Computed values

We ran GGA-PBEsol on ordered Ge1.5Si1.5N4 (C2) ((001)-plane biaxial strain: +1.6%, cell clamped out of plane) (remark: doubtful) and found that its direction-averaged hole mass m_h (harmonic mean) is 1.455 m₀.